At the optB88-vdW//rev-vdW-DF2 level, the reaction Zn(C2H5)(dmap)* → Zn(C2H5)* + dmap* on Ni(111) (dmap: 1-dimethylamino-2-propoxide) (remark: this method puts whole depositions too far uphill) shows a reaction energy with each species adsorbed separately of -0.34 eV.
According to optB88-vdW//rev-vdW-DF2, the reaction AlH(N(CH3)3)* → Al(N(CH3)3)* + H* on Al/Cu-terminated θ-CuAl2(101) (remark: this method puts whole depositions too far uphill) has a reaction energy with each species adsorbed separately of -0.14 eV.
At the RPBE//r2SCAN+rVV10 level, the ligand transfer Cl* + Al(CH3)3 → CH3* + AlCl(CH3)2, which hands CH3 to a top Cu atom (originally bonded to 3 Cl) on CuCl(110) (1.60 nm² cell) (remark: not checked against measurements; the product has a lower form; the whole slab distorted, so it may not be the real surface) shows a reaction energy from the most strongly bound state found to the separated products of -0.02 eV.
According to r2SCAN+rVV10//rev-vdW-DF2, Ni(CH₃)Cl* dissociation to NiCl* + CH₃* on Ni₂Al₃(101̄1)-Al (remark: this method puts whole depositions too far uphill) has a reaction energy with each species adsorbed separately of -0.28 eV.
At the optB88-vdW//rev-vdW-DF2 level, the reaction N2O* → N2* + O* on Ru(0001) precovered with 0.6 cymene per nm² (1.59 nm² cell, cymene: p-cymene) (remark: not checked against measurements) shows a reaction energy with each species adsorbed separately of -2.95 eV.
According to rev-vdW-DF2, the reaction Mo((CH3)3CN)2(CH3NCH2)(N(CH3)2)* → Mo((CH3)3CN)2(N(CH3)2)* + CH3NCH2* on Si-terminated Mo5Si3(110) (remark: this method puts whole depositions too far uphill) has a reaction energy with each species adsorbed separately of -1.60 eV.
According to rev-vdW-DF2, the TiI₄ + SiCl₃ → TiI₃ + SiCl₃I reaction with all species adsorbed on Si/Ti-terminated Ti₅Si₃(0001) (remark: this method puts whole depositions too far uphill; the program warned about an electronic state) has a reaction energy with each species adsorbed separately of 0.30 eV.
At the rev-vdW-DF2//r2SCAN+rVV10 level, the etch step (*Si)2(*SiH)SiH + F2(g) → (*Si)2SiHF + *SiHF (F2 breaking the Si-Si dimer bond; biaxially strained by -2%) on H/Si(100)-(2×1) with H-Si-Si-H dimers (1.14 nm² cell) (remark: not checked against measurements) shows a relative energy of the product at the best site found (separated reactants as zero) of -7.47 eV.
At the RPBE//rev-vdW-DF2 level, the reaction Co(CH2CHCH2)(CO)3* → Co(CH2CHCH)(CO)3* + H* on Co/Si-terminated CoSi(100) precovered with 14.1 Si per nm² (1.56 nm² cell) (remark: this method puts whole depositions too far uphill; the surface itself rearranges; an adsorbed state may be short-lived) shows a reaction energy with each species adsorbed separately of 0.04 eV.
At the rev-vdW-DF2 level, the surface reaction Pt(C₂H₅)F₅* + H* ⟶ PtF₅* + C₂H₆* on the Pt(111) slab (remark: this method puts whole depositions too far uphill) shows a reaction energy with each species adsorbed separately of 0.35 eV.
According to RPBE//rev-vdW-DF2, the reaction AlH2(dmap)* → AlH(dmap)* + H* on Al-terminated NiAl(100) (dmap: 1-dimethylamino-2-propoxide) (remark: this method puts whole depositions too far uphill) has a reaction energy with each species adsorbed separately of 0.09 eV.
According to r2SCAN+rVV10//rev-vdW-DF2, the reaction Al(CH3CH(CH2)CH3)(dmap)* → Al(CH3CH(CH2)CH3)* + dmap* on Al/Cu-terminated η2-CuAl(001) (axes b < c < a) (dmap: 1-dimethylamino-2-propoxide) (remark: this method puts whole depositions too far uphill) has a reaction energy with each species adsorbed separately of 0.67 eV.